Simulation summary

At the r²SCAN+SOC level, MgRhCu2 (P4/mmm) shows a DOS within ~0.4 eV of E$_F$ of 0.501 states/eV per atom.
According to r2SCAN, the neutral nitrogen interstitial in FeIr$_4$ZnGa$_2$ (P4/mmm) (32-atom supercell) has a DOS within ~0.4 eV of E$_F$ of 0.248 states/eV per atom, a spin polarization around the Fermi energy of 12.92 %, a M$_{tot}$ per cell of 16.46 μB and a maximum local spin moment of 3.409 μB.
According to r2SCAN, aluminum at the tin position in SnSi$_7$ (P2$_1$/m) (dopant: Al, 25%) has a DOS within ~0.4 eV of E$_F$ of 0.065 states/eV per atom.
At the r²SCAN+rVV10 level, VTiTaC$_3$ (P3m1) shows a DOS within ~0.4 eV of E$_F$ of 0.337 states/eV per atom.
At the MS1 level, Y$_2$CuSe (R-3m) shows a DOS within ~0.4 eV of E$_F$ of 0.699 states/eV per atom.
At the HSE12 level, silicon at the arsenic position in Sc$_4$AsS$_2$ (P2$_1$/m) (on 1 of 4 sublattice sites) shows a DOS within ~0.4 eV of E$_F$ of 0.382 states/eV per atom.
According to BEEF-vdW, Zr$_4$Ru$_5$Ga (P4/mmm) has a DOS within ~0.4 eV of E$_F$ of 0.326 states/eV per atom.
At the rev-vdW-DF2 level, TaMoSe4 (Pmma) shows a DOS within ~0.4 eV of E$_F$ of 0.565 states/eV per atom.